Simulation summary

RPBE on rescaled PBEsol geometries gives the solute Sn on the (111) surface of Co (space group Fm-3m) (unreconstructed, with the B step (close-packed, with a triangular microfacet), on the vicinal (332) surface with terraces 11.3 Å wide, one Sn per 7.3 Å of step, with Sn in place of a step-edge Co atom) a magnetic moment of Sn of 0.1 μB.